When Sc2OsRh in Fm-3m is calculated with PBEsol, the cell volume per atom is 16.1 Å³/atom.